DFT results

compound; space group; case; method; D_calc [g/cm³]; cohesion energy [eV per atom]; DOS at the Fermi level [per eV per atom]
Pd32C; Pm-3m; no spin; r2SCAN; 11.68; 4.18; 1.828